With DFT (r2SCAN), we obtain for an O vacancy in amorphous InGaZnO4 (cooled at 3 K/ps) (mean over O sites bonded to 2 Ga + 2 Zn) (remark: a learned potential made the glass; not checked against measurements) an E − ⟨E⟩ over O sites at q = +2 of -0.18 eV.